DFT results

S substituting for O in cubic antiperovskite Ca3GeO (space group Pm-3m) (1 in 8) was studied in PBEsol, where its theoretical electronic gap between occupied and empty levels equals 0.000 eV.
Ba₄Te₂PS₇ (space group P1) (dopants close together) was studied in PBEsol (remark: doubtful: the reference from which the result counts may be unsound), where its pairwise interaction energy ΔE_int (positive = repulsive) equals -3.973 eV.
Eu2MgZnAl6 (space group C222) was studied in r2SCAN, where its mixing enthalpy with respect to I4̄m2 EuMgAl₃ and I4̄m2 EuZnAl₃ equals 4.019 meV per atom, its polycrystalline Poisson's ratio ν (Hill average) equals 0.211, its longitudinal wave speed cL in a polycrystal equals 5.126 km s⁻¹, its isotropic aggregate VS equals 3.103 km s⁻¹ and its θD from the mean sound velocity equals 368.1 K.
A vanadium-for-Hf substitution (site 5 of 5) in Hf₅Se₇Te₃ (space group P3m1) (1-in-15 replacement) was studied in HSE06+D3(BJ), where its total magnetic moment per cell equals 1.454 μB and its highest spin magnetic moment among all atomic sites equals 1.910 μB.
Within PBEsol, a Cr-for-Si substitution in chalcopyrite magnesium silicon arsenide (1-in-16 replacement) is found to have a total magnetic moment per cell of 2 μB and a highest spin magnetic moment among all atomic sites of 2.046 μB.
V₄SeS₇ (space group P3m1) was studied in PBEsol+DMFT, where its maximum PM-phase persistent d-shell moment equals 0.511 μB, its instantaneous d-shell moment (maximum over sites) equals 1.859 μB and its ratio of the quasiparticle effective mass to the band mass equals 1.465.
Within MACE-MPA-0 (machine-learned potential), WNi₂ (space group P6/mmm) is found to have an elastic modulus C44 of 65.94 GPa, a polycrystalline Poisson's ratio ν (Hill average) of 0.337, a longitudinal wave speed cL in a polycrystal of 5.441 km s⁻¹, an isotropic aggregate VS of 2.699 km s⁻¹ and a θD from the mean sound velocity of 389.9 K.
Within r2SCAN+D3(BJ), a neutral Se vacancy (site 8 of 8) in Pt₅Se₈Te₂ (space group P3m1) (periodic cell with 45 atoms) is found to have a mean outward relaxation of the nearest neighbours around the defect of 0.035 angstrom and a largest displacement of a host atom of 0.204 angstrom.
An Ir-for-Hf substitution in NaCl-type hafnium(IV) carbide (1-in-16 replacement) was studied in PBEsol, where its density of electronic states g(E) within roughly 0.4 eV on either side of the Fermi level equals 0.254 states/eV per atom.
A Bi-for-Ge substitution (3-fold site) in La₃Co₂Ge₄ (space group C2/m) (1-in-12 replacement) was studied in HISS, where its density of electronic states g(E) within roughly 0.4 eV on either side of the Fermi level equals 0.336 states/eV per atom.
Within HSE06, an As-for-Ni substitution in CrB-type nickel monoboride (1-in-12 replacement) is found to have a density of electronic states g(E) within roughly 0.4 eV on either side of the Fermi level of 0.274 states/eV per atom.
A Cl-for-C substitution (site 1 of 3) in moissanite-6H (carborundum) (1-in-24 replacement) was studied in r2SCAN, where its a-axis lattice constant equals 3.103 angstrom, its length of lattice vector c equals 15.26 angstrom and its lattice volume change on a per-atom basis equals 2.652 %.
A Ni-for-Mo substitution in molybdenum diphosphide (space group Cmc2₁) (1-in-12 replacement) was studied in PBEsol, where its substitutional energy equals 2.11 eV.
Within PET-OMAD-S (machine-learned potential), a sheet of Hf2SiAsTe2 (space group P-4m2) (1 layer) (remark: doubtful: it includes the strain energy of another functional's geometry) is found to have a ΔHf of -0.79 eV/atom.
The (101̄1) face of Co₇Pt₆ (space group R3̄m) (film 8.1 angstroms in thickness) was studied in MACE-MPA-0 (machine-learned potential), where its surface formation energy equals 1.90 J/m².
The (110) face of MgCd₄O₅ (space group I4/mmm) (film 9.3 angstroms in thickness) was studied in LDA, where its ionisation energy equals 4.93 eV.
Within SCAN+rVV10, the (100) face of Pb₂HgS₃ (space group C2/m) (film 12.0 angstroms in thickness) is found to have a theoretical Eg^dir of 1.281 eV.
Within r2SCAN+rVV10, a Sb-for-Te substitution in a sheet of HfZrS₂Te₂ (with 12.5% antimony) is found to have a WF of 5.41 eV.
A neutral W vacancy (next to 3 Mo and 5 W) in W4Mo3 (space group C2/m) (28-atom cell, Mo-rich) was studied in r2SCAN, where its ΔEf equals 3.46 eV.
Within HSE06, TiMoMn₄ (space group F4̄3m) is found to have a density of electronic states g(E) within roughly 0.4 eV on either side of the Fermi level of 0.818 states/eV per atom.
A C-for-N substitution (site 2 of 6) in Ga₂AlN₃ (space group P3m1) (with 16.7% carbon) was studied in LDA, where its theoretical electronic gap between occupied and empty levels equals 0.000 eV.
A Re-for-Sn substitution in ilmenite-type calcium metastannate (1-in-8 replacement) was studied in HSE06, where its theoretical electronic gap between occupied and empty levels equals 2.474 eV, its total magnetic moment per cell equals 3 μB and its highest spin magnetic moment among all atomic sites equals 2.589 μB.
Within r2SCAN+SOC, La₁₂In₃Ga (space group P4/mmm) is found to have a density of electronic states g(E) within roughly 0.4 eV on either side of the Fermi level of 1.172 states/eV per atom.
The (110) face of Sr₂AuSb (space group Fm3̄m) (film 5.5 angstroms in thickness) was studied in PBEsol, where its surface formation energy equals 0.56 J/m².